{"formula": "(010)-oriented CoAgCu surface", "sg": "P2₁/m, #11", "case": "5.4 Å film", "xc": "DFT (PBE)", "magnetic moment per atom [μ_B/atom]": 0.59}
{"formula": "(110)-oriented Fe₃NiB₂ surface", "sg": "Fmm2, #42", "case": "7.0 Å film", "xc": "DFT (PBE)", "magnetic moment per atom [μ_B/atom]": 1.06}
{"formula": "tetragonal FeTe", "sg": "P4/nmm", "xc": "DFT-LDA", "magnetic moment per atom [μ_B/atom]": 1.04}
{"formula": "(110)-oriented Mn₂CdSi surface", "sg": "P4/mmm, #123", "case": "3.9 Å film", "xc": "RPBE", "magnetic moment per atom [μ_B/atom]": 1.63}
{"formula": "CoNi2Cl5Br", "sg": "Cm", "xc": "vdW-DF2", "magnetic moment per atom [μ_B/atom]": 0.78}
{"formula": "(101̄0)-oriented hcp cobalt surface", "sg": "P6₃/mmc, #194", "case": "10.8 Å film", "xc": "DFT (PBE)", "magnetic moment per atom [μ_B/atom]": 1.67}
{"formula": "MnZnSe2", "sg": "P3m1", "case": "(11-20) surface, 4.0 Å film", "xc": "DFT (PBEsol)", "magnetic moment per atom [μ_B/atom]": 1.25}
{"formula": "MnO", "case": "(001) film, about 11 Å thick, with Mg for the outermost Mn", "xc": "DFT (PBEsol)", "magnetic moment per atom [μ_B/atom]": 1.39}